InGaZnO4 in the amorphous phase, Ga atom (bonded to 5 O; to 4 O without the defect; 3.37 Å from the defect) at interstitial H (charge -1; as a hydroxyl; nearest metals Zn at 2.4 Å, Zn at 2.4 Å, Zn at 2.5 Å, In at 2.7 Å and Ga at 2.8 Å) / r2SCAN (remark: not checked against measurements; a learned potential made the glass; metals trap two of the electrons, and in HSE06 such forms are almost never as stable as charge +1; includes a lasting rearrangement of the glass; without the cell's charged background, about 0.2 eV higher per unit of positive charge; with the core hole its sign may differ) / initial-state Ga 1s binding-energy shift (relative to its element's mean in the defect-free film) 0.21 eV / initial-state Ga 1s binding-energy shift (relative to the same atom without the defect) 0.38 eV